DFT results

| Compound | Space group | System | Method | Remark | Result |
|---|---|---|---|---|---|
| Ir | Fm-3m, No. 225 | (111) cleavage through a layer of substitutional Ga on Ir sites, Ga areal density 3.91 nm⁻², i.e. 1 per 4 in-plane primitive cells, uncharged cell, interlayer spacing 2.22 Å at the cut | DFT-r2SCAN | not checked against measurements | rigid ΔW_sep per Ga atom (doped minus pure crystal) -0.45 eV; peak tensile stress in unrelaxed cleavage 39.3 GPa; peak traction change Δσ_max/σ_max,0 relative to the pure crystal -7.4 % |
| Ru | P63/mmc | cleavage through a sheet of Ga on Ru sites in the (0001) plane, 3.95 Ga per nm² or 1 per 4 primitive cells of the plane, neutral cell, cut between atomic planes 2.13 Å apart | RPBE on rescaled r2SCAN geometries | not checked against measurements; may be of another magnetic state | rigid ΔW_sep per Ga atom (doped minus pure crystal) -1.27 eV; σ_max of the rigid traction–separation curve (estimated at the r²SCAN peak position) 30.2 GPa; relative change in peak traction compared with the pure crystal, estimated at the r2SCAN peak opening -13.6 % |